Simulation summary

When Si on Hf's site next to a vacancy of O in HfO2 [Pca21] (charge +1, spin 1/2, on the O site with 4 Hf at a mean 2.18 Å, about C1 symmetry, nucleus: Hf with 6 O at 2.02 to 2.26 Å, with the most spin) is calculated with DFT-HSE06 (remark: hardly checked against measurements for such a metal; the electron may be partly the host's own; the orbital term is left out, and may be large; the isotropic part lacks core polarization), the ¹⁷⁷Hf isotropic hyperfine parameter a_iso is 156 MHz and the axial part (A∥ − A_iso)/2 of the ¹⁷⁷Hf hyperfine tensor is 12.0 MHz.